First-principles data

1. amorphous InGaZnO4 of low density (5.53 g/cm³), Zn atom (bonded to 4 O; 3.09 Å from the defect) at interstitial H (charge -1; as H on metal; nearest metals Zn at 1.6 Å, Zn at 1.7 Å, Zn at 2.9 Å, Zn at 3.1 Å and In at 3.3 Å): LAK on r2SCAN geometries (remark: such values missed their lab check; a learned potential made the glass; usually not the lowest form at this charge) ⁶⁷Zn quadrupolar coupling constant C_Q 22.4 MHz